When the (11-20) surface of V2CGe (R3m) (7.4 Å film) is calculated with PBEsol, the surface energy is 2.75 J/m2.
When the (100) surface of Li2ZnSiS4 (I-4) (8.3 Å film) is calculated with r²SCAN+D4, the surface energy is 0.73 J/m2.
When the (1 0 0) PtCoZr4 surface (I422, tetragonal) (6.5 Å thick film) is calculated with r²SCAN, the surface energy is 1.91 J/m2.
We ran r²SCAN on the (0 0 1) Ti4TaC5 surface (I4/m, tetragonal) (8.7 Å thick film) and found that its surface energy is 1.78 J/m2.
We ran HSE06 on the (1 1 0) Al3AgFe2 surface (P4/mmm, tetragonal) (8.1 Å thick film) (remark: doubtful: it includes the strain energy of another functional's geometry) and found that its surface energy is 0.69 J/m2.
When the (10-10) Na2KCsTe2 surface (P-3m1, trigonal) (13.9 Å thick film) is calculated with r²SCAN, the surface energy is 0.52 J/m2.
We ran PBEsol on the (110) surface of CoFe (Pm-3m) (5.9 Å film) and found that its surface energy is 2.64 J/m2.
When the (11-20) KCs4H5 surface (R-3m, rhombohedral) (8.6 Å thick film) is calculated with PET-OMat-S (machine-learned potential), the surface energy is 0.17 J/m2.
When the (1 0 0) Al2Ni surface (Immm, orthorhombic) (4.7 Å thick film) is calculated with HSE06 (remark: doubtful: it includes the strain energy of another functional's geometry), the surface energy is 1.64 J/m2.
We ran r²SCAN on the (101) surface of MgB2S4 (I4/m) (12.3 Å film) and found that its surface energy is 0.29 J/m2.
When the (1 0 0) IrTi4Zr surface (C2/m, monoclinic) (12.1 Å thick film) is calculated with PBEsol, the surface energy is 2.44 J/m2.
We ran r²SCAN on the (0 1 0) Ga2SSe2 surface (Cm, monoclinic) (7.5 Å thick film) and found that its surface energy is 0.37 J/m2.